DFT results

S3SeZn4 (Pm, #6), +0.75% [001] uniaxial strain; DFT-LDA; cell volume per atom 19.4 Å3/atom
Bi2FeO6Ru (C2/m, #12), 3 GPa; PET-OMat-S (machine-learned potential); cell volume per atom 12.6 Å3/atom
C3NTi4 (R-3m, #166), (0001)-plane biaxial strain: -1%; GFN1-xTB (tight binding); cell volume per atom 9.5 Å3/atom
Ga2InN3 (Cmc21, #36), -0.5% [100] uniaxial strain; GFN1-xTB (tight binding); cell volume per atom 14.1 Å3/atom